First-principles data

Q: What does r2SCAN+rVV10 give for the reaction O-H* + O-GaEt2* → (O)2GaEt* + C2H6 (later ligand exchange; following O-H* + GaEt3 → O-GaEt2* + C2H6; the grafted Ga is bonded to one O and one OH of the surface) on hydroxylated α-Al2O3(0001), with 15.3 bridging OH per nm² (1.37 nm² cell) (remark: not checked against measurements)?
A: The ΔE to the non-interacting products (reaction energy) is -0.26 eV, the reaction energy to separated products at the most favorable site found is -0.83 eV, the ΔE<sub>rxn</sub> (adsorbed products, before desorption) is -0.57 eV and the energy needed to release the adsorbed product into the gas phase is 0.31 eV.

Q: What does r2SCAN-D4//ωB97X-D3(BJ) give for the gas-phase protolysis MoCp(CO)2(NO) + HCOOH → Mo(HCOO)(CO)2(NO) + CpH (remark: the same calculation in ωB97M-V missed its lab check on transition metals' reaction enthalpies)?
A: The Δ<sub>r</sub>H(298 K) is 84.9 kJ mol⁻¹.

Task: estimate the CCSD(T)//ωB97X-D3(BJ) result for the gas-phase dissociative ionization e⁻ + LaH(vinyl)2 → LaH(vinyl)⁺ + C2H3 + 2 e⁻ (remark: not checked against measurements).
Answer: thermochemical threshold at 0 K 8.56 eV

Q: What does PBEsol on rescaled r2SCAN geometries give for a self-supporting film (orientation (100), thickness 0.46 nm) of zirconium mononitride (space group Fm-3m) (2 ML thick)?
A: The DOS at E<sub>F</sub> is 0.488 states/(eV atom).